Simulation summary

NbSiAs (P4/nmm) / r2SCAN / energy below which phonons contribute half of the electrical resistivity at 77 K 16 meV